DFT results

formula & space group & system & method & remark & result \\
\hline
Mg2Cd3S5 & Imm2 & +2% biaxial strain in the (100) plane, other dimensions held & r2SCAN & - & calculated E$_{gap}$ 2.03 eV \\
cesium potassium phosphide CsK$_{2}$P & Fm-3m & - & PET-MAD-S 1.6 (machine-learned potential) & - & lowest zone-center optical phonon frequency (negative if imaginary) 76.85 cm⁻¹ \\
ordered Ga$_{0.5}$Al$_{0.25}$In$_{0.25}$As$_{0.75}$Sb$_{0.25}$ & Cm & - & r2SCAN & without LO-TO splitting & highest-frequency Γ mode without LO–TO splitting 355 cm⁻¹ \\
ordered Sc$_{0.5}$Ga$_{0.25}$Al$_{0.25}$N & P4/mmm & - & PBEsol & doubtful: two programs disagree under PBEsol & static dielectric constant κ 83.5 \\
beryllium telluride BeTe & P4$_{2}$/mnm & - & PET-MAD-S 1.6 (machine-learned potential) & - & energy difference ΔE with respect to the wurtzite phase 56.15 meV atom⁻¹ \\
YScAl$_{4}$ intermetallic & F-43m & - & r2SCAN & - & λ 0.301; electronic MFP λ$_{e}$ (T = 300 K) 8.032 nm \\
WNi$_{3}$Ga$_{2}$ intermetallic & P4/mmm & - & HSE06 & - & elastic stiffness c33 222.5 GPa; elastic stiffness c44 124.3 GPa; isotropic Poisson ratio (VRH) 0.348; speed of sound (longitudinal, polycrystalline) 5.140 km s⁻¹; transverse wave speed c$_{T}$ in a polycrystalline solid 2.480 km s⁻¹; Debye temperature from elastic constants 360.0 K \\
silver zinc fluoride AgZnF$_{3}$ & Pm-3m & - & HSE06+BSE & - & binding energy of the lowest zero-momentum exciton 1.637 eV; refractive index at 589 nm including excitonic effects 1.656 \\
RbScGeBr$_{6}$ & P312 & - & DD-RSH-CAM & - & calculated lowest direct band-gap energy E$_{dir}$ 5.424 eV \\
scandium cobalt iridium boride ScCoIr$_{2}$B$_{2}$ & Cccm & - & HSE03 & - & cell volume per atom 11.9 Å³/atom \\
AgHS & Aem2 & biaxially strained by -0.75% in the (100) plane & r2SCAN+D3(BJ) & doubtful: it relaxed to a cell whose proportions differ from the given one's by over 8% & cell volume per atom 18.1 Å³/atom \\
WGeSi & P-62m & - & PET-OMat-S (machine-learned potential) & - & formation energy 0.30 eV per atom \\
Y2PdSi & Amm2 & - & PBEsol & - & isotropic Poisson ratio (VRH) 0.314; speed of sound (longitudinal, polycrystalline) 4.821 km s⁻¹; transverse wave speed c$_{T}$ in a polycrystalline solid 2.510 km s⁻¹; Debye temperature from elastic constants 299.4 K \\
potassium calcium zinc telluride K$_{2}$CaZn$_{2}$Te$_{4}$ & C2/m & - & r2SCAN & doubtful & orientationally averaged effective hole mass (harmonic average) 0.583 m0 \\
GaBP2 & R3m & +2% biaxial strain in the (0001) plane & HSE06 & - & calculated E$_{gap}$ 1.42 eV \\
tantalum germanide TaGe & P-6m2 & - & PBEsol & - & formation energy -0.20 eV per atom \\